Simulation summary

ωB97M-V//ωB97X-D3(BJ) run on the gas-phase dissociation ZrCl(NH2)3⁺ → Zr(NH2)3⁺ + Cl (remark: not checked against measurements) finished: dissociation energy at 0 K = 2.30 eV
ωB97M-V//ωB97X-D3(BJ) run on gas-phase fragmentation of the GaOI⁻ anion to GaO⁻ and atomic iodine (remark: not checked against measurements) finished: dissociation energy at 0 K = 1.81 eV
ωB97M-V//ωB97X-D3(BJ) run on gas-phase dissociation TaMe3⁺ → TaMe2⁺ + CH3 (remark: not checked against measurements) finished: dissociation energy at 0 K = 3.55 eV
ωB97M-V//ωB97X-D3(BJ) run on the gas-phase dissociation Ru(CO)4(thf)⁻ (in loosely held pieces) → Ru(CO)4⁻ + THF, thf: tetrahydrofuran (remark: not checked against measurements) finished: dissociation energy at 0 K = 0.30 eV
ωB97M-V//ωB97X-D3(BJ) run on H loss from TaH2F⁺ to give TaHF⁺ in the gas phase (remark: not checked against measurements) finished: dissociation energy at 0 K = 2.98 eV
ωB97M-V//ωB97X-D3(BJ) run on gas-phase dissociation Mo(iPrCp)H2⁺ (rearranged) → Mo(iPrCp)H + H⁺ (remark: not checked against measurements; a ground state's spin is unsure) finished: dissociation energy at 0 K = 9.96 eV
ωB97M-V//ωB97X-D3(BJ) run on H loss from RhHF2⁺ to give RhF2⁺ in the gas phase (remark: not checked against measurements) finished: dissociation energy at 0 K = 2.00 eV
ωB97M-V//ωB97X-D3(BJ) run on gas-phase dissociation GeH3(NEt2)⁺ → GeH3⁺ + NEt2 (remark: not checked against measurements) finished: dissociation energy at 0 K = 3.31 eV
ωB97M-V//ωB97X-D3(BJ) run on the gas-phase dissociation WO(OMe)2⁻ → WO(OMe) + OCH3⁻ (remark: not checked against measurements) finished: dissociation energy at 0 K = 3.94 eV
ωB97M-V//ωB97X-D3(BJ) run on F loss from C2F5Cl⁺ to give CF3CFCl⁺ in the gas phase, parent molecule: chloropentafluoroethane (remark: not checked against measurements) finished: dissociation energy at 0 K = 1.98 eV
ωB97M-V//ωB97X-D3(BJ) run on F loss from HOF⁺ to give OH⁺ in the gas phase (remark: not checked against measurements) finished: dissociation energy at 0 K = 2.49 eV
ωB97M-V//ωB97X-D3(BJ) run on the gas-phase dissociation CFClI⁻ → CClI + F⁻ (remark: not checked against measurements) finished: dissociation energy at 0 K = 3.27 eV
ωB97M-V//ωB97X-D3(BJ) run on ScCl3⁺ + PH3 dissociation channel of isolated ScCl3(PH3)⁺ (remark: not checked against measurements) finished: dissociation energy at 0 K = 1.77 eV
ωB97M-V//ωB97X-D3(BJ) run on SnH3⁻ + OH dissociation channel of gas-phase SnH3(OH)⁻ (remark: not checked against measurements; the ion is at best metastable) finished: dissociation energy at 0 K = 1.88 eV
ωB97M-V//ωB97X-D3(BJ) run on gas-phase bond cleavage in SiClI⁻ yielding SiI + Cl⁻ (remark: not checked against measurements) finished: dissociation energy at 0 K = 2.24 eV
ωB97M-V//ωB97X-D3(BJ) run on gas-phase dissociation InMe3(OH2)⁺ → InMe2(OH2) + CH3⁺ (remark: not checked against measurements) finished: dissociation energy at 0 K = 5.02 eV